DFT results

cubic ruthenium silicide RuSi [Pm-3m, #221], Co dissolved, chemical potentials bounded by the elemental phases or spontaneous vacancy formation, competing compounds not considered by RPBE on r2SCAN geometries (remark: the same calculation in r2SCAN missed its lab check; a structure wasn't relaxed in its final electronic state; this route is in doubt) => equilibrium activation energy for diffusion by the Ru vacancy mechanism, relative to its most stable site (Ru-rich limit) 4.41 eV, equilibrium activation energy for diffusion by the Ru vacancy mechanism, relative to its most stable site (Si-rich limit) 3.94 eV